Formula & Case & Method & Remark & Log10 of the zero-point-corrected forward rate per second (at 125 °C) & Log10 of the zero-point-corrected forward rate per second (at 400 °C) & Log10 of the zero-point-corrected reverse rate per second (at 125 °C) & Log10 of the zero-point-corrected reverse rate per second (at 400 °C) \\
\hline
Si dangling bond (three C back bonds) near the interface of SiO₂ with the polar faces of 4H-SiC & 0.8 Å into the 4H-SiC from interface 1, the Si face, (0001), of 4H-SiC against SiO2, total charge +1, reaction: Si-H + H in a bond of the channel → bare Si + H2 & HISS + transition-state theory with a kT/h prefactor & one path at one site in one model; the H2 is bound to the site; an end point may not be fully relaxed; the same calculation in HSE06 missed its lab check & 6.1 & 9.1 & 1.0 & 6.1 \\